Calculations on ordered CaCu₂As₁.₅P₀.₅ (P-4m2, no. 115) with r2SCAN yield a Drude plasma energy ħΩ_p of 4.46 eV, a root-mean-square Fermi velocity of 6.31 ×10⁵ m/s, a ρ_0 × λ of 17.2 ×10⁻¹⁶ Ω m², a minimum unscreened plasma frequency of 2.17 eV, a maximum Drude plasma frequency of 5.24 eV and an electrical resistivity times electron mean free path (ρ·λ) for transport along the best axis of 12.7 ×10⁻¹⁶ Ω m².

With r2SCAN+rVV10, we obtain for Ba1 Bi2 Cu1 S4 (Cmcm, no. 63) a Drude plasma energy ħΩ_p of 2.36 eV, a root-mean-square Fermi velocity of 5.87 ×10⁵ m/s, a ρ_0 × λ of 56.9 ×10⁻¹⁶ Ω m², a minimum unscreened plasma frequency of 0.38 eV, a maximum Drude plasma frequency of 3.94 eV and an electrical resistivity times electron mean free path (ρ·λ) for transport along the best axis of 21.5 ×10⁻¹⁶ Ω m².

Calculations on Pd5Ag5Au2 (C2/m) with r2SCAN yield a Drude plasma energy ħΩ_p of 5.28 eV, a root-mean-square Fermi velocity of 7.69 ×10⁵ m/s, a ρ_0 × λ of 14.3 ×10⁻¹⁶ Ω m², a minimum unscreened plasma frequency of 4.77 eV, a maximum Drude plasma frequency of 5.99 eV and an electrical resistivity times electron mean free path (ρ·λ) for transport along the best axis of 11.6 ×10⁻¹⁶ Ω m².

With r2SCAN, we obtain for RuIr3Ga4 (Pmmm) a Drude plasma energy ħΩ_p of 5.52 eV, a root-mean-square Fermi velocity of 9.77 ×10⁵ m/s, a ρ_0 × λ of 16.5 ×10⁻¹⁶ Ω m², a minimum unscreened plasma frequency of 5.35 eV, a maximum Drude plasma frequency of 5.64 eV and an electrical resistivity times electron mean free path (ρ·λ) for transport along the best axis of 16.0 ×10⁻¹⁶ Ω m².